1. the reaction C6H6* → CHCHCHCHCHCH* on Al-terminated γ-TiAl(110): RPBE//rev-vdW-DF2 energy of the transition state relative to the gas-phase reactant 2.39 eV
2. alpha-Al2O3 (R-3c), C on O's site, charge 0, spin 1, about C2 symmetry, nucleus: O with 4 Al at 1.86 to 1.95 Å, 2.91 Å from the atom with the most spin, mean of 2 alike: hybrid DFT (HSE06) isotropic ¹⁷O hyperfine coupling a -2.93 MHz, axial ¹⁷O hyperfine coupling b (A∥ = a + 2b) -1.31 MHz, quadrupole coupling eQVzz/h of ¹⁷O 2.36 MHz, field-gradient asymmetry η 0.69, net spin on the atom (in its Voronoi cell) 0.013 electrons, net s spin on the atom (in its PAW sphere) 0.001 electrons
3. clean GaN(0001)-(2×2) with Ga adatoms, reaction CH4(g) → CH3* + H* (dissociative adsorption; CH3 goes to the Ga rest atom and H to the Ga adatom) at an adatom and the nearest rest atom (bare Ga and bare Ga), A = 1.05 nm² per surface cell: transition-state theory on rev-vdW-DF2//r2SCAN+rVV10 (remark: r2SCAN+rVV10 missed its lab check on barriers) log10 of the rate of crossing the barrier in s⁻¹ (from the gas at 1 Torr, per free site, 700 °C) -1.7, log10 of the rate of crossing the barrier in s⁻¹ (from the gas at 1 Torr, per free site, 900 °C) -0.8, log10 of the rate of crossing the barrier in s⁻¹ (from the gas at 1 Torr, per free site, 1100 °C) -0.1
4. adsorbed H₂ on a fluorinated monoclinic ZrO₂ (-111) surface carrying 18.0 F atoms per nm², not dissociated, surface concentration 0.75E14 cm-2: HSE06-D3//r2SCAN+rVV10 (remark: not checked against measurements; the surface is metastable, as it has a lower form) adsorption energy (negative if bound) -0.11 eV
5. wurtzite-structure AlN containing 4.17 at.% magnesium and 4.17 at.% titanium relative to total cations, unstressed single-domain crystal, disorder represented by a single Al₄₄Mg₂Ti₂N₄₈ quasirandom cell: DFT (PBEsol) (remark: not checked against measurements) elastic constant C11 359 GPa, elastic constant C12 137 GPa, elastic constant C13 111 GPa, elastic constant C33 321 GPa, elastic constant C44 106 GPa
6. amorphous SiO2 with 2.1 OSiMe3 and 2.1 OH per nm², O atom (in CH2O2; bonded to H and C; donating an H bond to O) of reacted HCOOH (turned into C2H5O2 (with CH3 from the slab, on Si)), 0.69 nm⁻² coverage: r2SCAN on r2SCAN+rVV10 geometries (remark: one small patch, and a learned potential made the glass; the surface is metastable, as it has a lower form; other products may be lower) Bader charge of O (ground state) -1.19 e, Bader charge of O (with the core hole, counting its charge) -0.73 e, adsorbate's gain of Bader electrons with the core hole (which overstates the charge transfer) 0.33
7. clean AlN(0001)-2×2 with Al adatoms, reaction H2O(g) → OH* + H* (dissociative adsorption; OH goes to the Al rest atom and H to the Al adatom) at an adatom and the nearest rest atom (bare Al and bare Al), 1.00 nm² cell: transition-state theory on HSE06-D3(BJ)//r2SCAN+rVV10 (remark: r2SCAN+rVV10 missed its lab check on barriers) log10 of the rate constant of crossing the barrier in s⁻¹ (from the adsorbed state, 1100 °C) 12.1, log10 of the rate constant of crossing the barrier in s⁻¹ (from the adsorbed state, 1350 °C) 12.3, log10 of the rate constant of crossing the barrier in s⁻¹ (from the adsorbed state, 1600 °C) 12.5
8. Si-substituted wurtzite Al₀.₆₇Sc₀.₃₃N (cation-site fraction 12.5%) with compensating cation vacancies (cation-site fraction 4.17%), zero stress, single Al₂₄Sc₁₆Si₆N₄₈ SQS, homogeneous polarization switching via the nonpolar h-BN-like phase: DFT (PBEsol) (remark: not checked against measurements) switching barrier 87.4 meV per formula unit, energy of the reversed state relative to the start, with the dopants left in place -3.2 meV per formula unit, spontaneous polarization (half the charge switched along c) 108.2 μC/cm²